Calculated properties

Crystal, Symmetry, Functional, Result
IrPt2Sb6, P-31m, r2SCAN, N(EF) with SOC 0.31 per eV per atom
Ca2PdCu4Ga3, P-4m2, r2SCAN, Ga 4p PDOS per atom integrated over occupied states 2.8; occupied Ga 4p band centre relative to EF -2.62 eV
C11H5N3O4, P-1, r²SCAN+rVV10, heat of formation -0.01 eV/atom
La2CuAu3Al4, P-4m2, r2SCAN, Vzz(La) 6.54 ×10²¹ V/m²; (Vxx − Vyy)/Vzz at the La site 0.08; La NQCC (absolute value) 32.6 MHz; highest NQR transition frequency for La 6.98 MHz; Vzz(Cu) -1.17 ×10²¹ V/m²; (Vxx − Vyy)/Vzz at the Cu site 0.00
Cs2RbCd2Br7, I4/mmm, r²SCAN+rVV10, nearest-neighbour Cd–Br distance 2.70 Å; nearest-neighbour Cs–Br distance 3.58 Å; nearest-neighbour Rb–Br distance 3.76 Å
Ba2YNpS6, P21/c, r²SCAN+rVV10, hole mass along an axis tilted 4° from [10−1] 5.7 mₑ; hole effective mass at 23° from the a* axis 9.1 mₑ
Ca2B2O5, P21/c, r²SCAN shifted to the HSE06 gap, static refractive index n(0) 1.65; electronic dielectric constant 2.73; refractive index n (λ = 589 nm) 1.67; zero-frequency electronic birefringence Δn(0) 0.079; birefringence (λ = 589 nm) 0.082; reciprocal dispersive power 66
TlIrBr6, C2/m, r²SCAN+rVV10, atomic volume 33.2 Å³ per atom
MgAg7In2Sn2, I4/mmm, r2SCAN, average Bader charge of Mg 1.58 e; average Bader charge of Ag -0.31 e; average Bader charge of In 0.22 e; average Bader charge of Sn 0.08 e
YRh7, Fm-3m, r2SCAN, interband ε2 at 3 eV 12; interband ε2 at 5 eV 9.0
K2Ge(IO3)6, R-3, r2SCAN, second-order elastic constant C11 66.4 GPa; second-order elastic constant C12 25.8 GPa; second-order elastic constant C13 8.0 GPa; second-order elastic constant C33 55.7 GPa; second-order elastic constant C44 22.6 GPa; second-order elastic constant C14 3.6 GPa
AgRhSe2, C2/m, r2SCAN, electron density-of-states effective mass 0.48 mₑ; CB effective density of states at 300 K 8.4e+18 cm⁻³; energy separation to the next conduction band 0.87 eV; hole effective mass 0.86 mₑ; hole density-of-states effective mass 1.8 mₑ; effective density of states in the valence band at 300 K 6e+19 cm⁻³
C11H11NO2, P21, r²SCAN+rVV10 shifted to the HSE06 gap, static refractive index n(0) 1.73; electronic dielectric constant 3.00; refractive index n (λ = 589 nm) 1.77; zero-frequency electronic birefringence Δn(0) 0.144; birefringence (λ = 589 nm) 0.161; reciprocal dispersive power 30
CeRuPO, P4/nmm, r2SCAN, R(450 nm) 35 %; R(550 nm) 38 %; R(633 nm) 40 %; R(650 nm) 41 %
AcGeMoO6, P312, r²SCAN+U, Mo-site μ_spin magnitude (incl. SOC) 0.56 μB
TlSrInF6, Imma, r2SCAN, E_above_hull 83 meV/atom; cohesive energy 4.33 eV/atom; density ρ 5.35 g/cm3; ΔHf (incl. SOC) -3.018 eV/atom
TlSrF3, R3c, r2SCAN, electron density-of-states effective mass 1.3 mₑ; CB effective density of states at 300 K 3.6e+19 cm⁻³; energy separation to the next conduction band 0.85 eV; hole effective mass 4.5 mₑ; hole density-of-states effective mass 12 mₑ; effective density of states in the valence band at 300 K 1.1e+21 cm⁻³
Pd3AuSn2Sb6, R-3, r2SCAN, bulk modulus K 88 GPa
Sr4Ru2O9, P321, HSE06, calculated energy band gap 2.74 eV
YSc2In, P4/mmm, r2SCAN, magnetic polarization J 0.21 T; spin polarisation at the Fermi level 73 %
FeAs2O, Pmc21, r²SCAN+rVV10 shifted to the HSE06 gap, refractive index at 589 nm for light polarized along a 3.89; refractive index nb at 589 nm 3.21; refractive index for 589 nm light polarised parallel to the c-axis 3.39
Ni2CuIn, I4/mmm, r2SCAN, Ni 3d PDOS per atom integrated over occupied states 9.0; occupied Ni 3d band centre relative to EF -1.59 eV; Cu 3d PDOS per atom integrated over occupied states 9.7; occupied Cu 3d band centre relative to EF -2.98 eV; In 5s PDOS per atom integrated over occupied states 1.3; occupied In 5s band centre relative to EF -6.69 eV
La2Sc2Si2C, I4/mmm, r2SCAN, interband ε2 at 3 eV 10; interband ε2 at 5 eV 6.8
Sr3Mn2MoO9, P-3m1, r2SCAN, Curie temp. 323 K; mean-field ordering temperature 666 K; Weiss temperature 666 K; spin-wave bandwidth 177 meV